Simulation summary

[r2SCAN] orthorhombic Na3BeAlSi2O8 (P2_12_12): square root of the a-axis mean-square displacement of Al at 298 K = 0.068 Å, b-axis RMS displacement of Al at 298 K = 0.071 Å, rms displacement of Al along c at 298 K = 0.074 Å, square root of the a-axis mean-square displacement of Si at 298 K = 0.069 Å, b-axis RMS displacement of Si at 298 K = 0.068 Å, rms displacement of Si along c at 298 K = 0.067 Å